First-principles data

an interstitial Al atom in normal-density a-SiO2 generated by bond switching (lowest-energy site per supercell, averaged over supercells) was studied in r2SCAN+rVV10 on r2SCAN geometries (remark: not checked against measurements; the glass is a bond-switching model), where its E(2+/3+) - E_VBM equals 1.65 eV, its E(+/2+) - E_VBM equals 1.69 eV and its E(0/+) - E_VBM equals 3.87 eV.
an extra Cu atom in amorphous Y2Si2O7 (mean over cells' lowest sites) was studied in r2SCAN+rVV10 on r2SCAN geometries (remark: not checked against measurements; a learned potential made the glass), where its E(+/2+) - E_VBM equals 1.56 eV and its E(-/+) - E_VBM equals 3.41 eV.
Within r2SCAN with HSE06 band edges + a polaron self-interaction correction, Ga on Y's site in YAl3N4 [Cm] (an ordered alloy) (remark: a charge may not be stable; the host's gap may be too narrow) is found to have an E(0/+) - E_VBM of 0.50 eV and an E_CBM - E(0/+) of 3.21 eV.
Sb-for-Ga substitution in a freestanding monolayer of GaTe was studied in dielectric-dependent range-separated hybrid r2SCAN (remark: such values missed their lab check), where its E(0/+) - E_VBM equals 0.92 eV, its E_CBM - E(0/+) equals 1.92 eV, its position of the +1/0 defect transition level relative to E_vac equals -5.17 eV, its E(-/0) - E_VBM equals 2.29 eV, its E_CBM - E(-/0) equals 0.54 eV and its position of the 0/-1 defect transition level relative to E_vac equals -3.80 eV.
Within G0W0@r2SCAN + r2SCAN+rVV10 relaxation energies, Zr on Mo's site in 2H-MoSe2 [P63/mmc] (remark: less sure for a partly filled d or f shell; a lower state may be missing; not converged with the cell's size; not checked against measurements) is found to have an E(-/0) - E_VBM of 0.28 eV.
Boron in an interstitial position in ordered InAs0.25P0.75 [P-43m] (ordered phase of the alloy) was studied in r2SCAN+rVV10 with HSE06 band edges (remark: a charge may not be stable; a lower state may be missing), where its E(+/3+) - E_VBM equals 0.19 eV and its E_CBM - E(+/3+) equals 0.96 eV.
Within DD-RSH-CAM + a hydrogenic model with r2SCAN's band mass, Ga on Cd's site in wurtzite CdS [P63mc] (remark: this method missed its lab check) is found to have an E(0/+) - E_VBM of 2.78 eV and an E_CBM - E(0/+) of 0.03 eV. In experiments on CdS (P63mc), the defect level below the conduction band is 0.03 eV (single crystal, for Ga, donor).
Within HSE06 hybrid DFT, substitutional indium on the strontium site in cubic O3SrTi (remark: the host's gap is unsure; this method missed its lab check) is found to have an E(-/+) - E_VBM of 2.88 eV and an E_CBM - E(-/+) of 0.45 eV.
Within HISS, substitutional beryllium on the silicon site in 4H-CSi [P63mc] (hexagonal Si site, spin moment 2 μB in charge state 0 and 1 μB in charge state -1) (remark: the spin is unsure; this method missed its lab check) is found to have an E(-/0) - E_VBM of 0.56 eV and an E_CBM - E(-/0) of 3.12 eV. In experiments on CSi (6H, P63mc), the defect level above the valence band is 0.4 eV (for Be, acceptor, one of several levels listed) and the defect level above the valence band is 0.6 eV (for Be, acceptor, one of several levels listed).
Substitutional cobalt on the boron site in BN [F-43m] (ground-state configuration in each charge state) was studied in r2SCAN meta-GGA (remark: the spin is unsure; not checked against measurements), where its E(-/0) - E_VBM equals 1.94 eV, its d(ET − EV)/dp, 0/-1 level equals 8 meV/GPa and its pressure coefficient of the (0/-1) transition level relative to the conduction band, as depth below the CBM equals -4 meV/GPa.
Within G0W0@r2SCAN + r2SCAN relaxation energies, ruthenium in an interstitial position in tetragonal GeO2 (remark: a lower state may be missing; less sure for a partly filled d or f shell; an unsure finite-size correction; the host's gap may be too narrow; not converged with the cell's size; not checked against measurements) is found to have an E(2+/3+) - E_VBM of 1.56 eV.
B on Si's site next to a vacancy of O in alpha-quartz SiO2 [P3221] (net spin 1 μB at charge 0 and 0 μB at charge -1) was studied in DD-r2SCAN (remark: the pair isn't bound at some charges), where its E(-/0) - E_VBM equals 7.27 eV and its E_CBM - E(-/0) equals 3.31 eV.